According to PBE+U, In₂Al₂V₂O₉ [Pbam] has a unit cell dimension a of 7.696 Å, a cell length b of 7.729 Å and a c-axis lattice parameter of 6.122 Å.

At the r2SCAN meta-GGA level, HfZrTiSiO₈ [P2] (ε_biax = -1% in the (100) plane) shows a unit cell dimension a of 5.413 Å, a cell length b of 5.363 Å, a c-axis lattice parameter of 5.513 Å, a ρ_calc of 5.544 g/cm3, an average nearest-neighbor distance ⟨dNN⟩ of 1.874 Å and a distance from oxygen to the closest atom in its first coordination shell of 1.791 Å.

At the PBE+D3(BJ) level, NbWS₂Se₂ [Pm] (-0.75% strain applied along the [010] axis) shows a unit cell dimension a of 5.686 Å, a cell length b of 3.255 Å, a c-axis lattice parameter of 12.42 Å, a ρ_calc of 7.208 g/cm3, an average nearest-neighbor distance ⟨dNN⟩ of 2.473 Å and a distance from sulfur to the closest atom in its first coordination shell of 2.423 Å.

According to DFT (PBEsol), RuMnCoSi [F4̄3m] has a unit cell dimension a of 5.723 Å, a ρ_calc of 8.611 g/cm3 and an average nearest-neighbor distance ⟨dNN⟩ of 2.478 Å.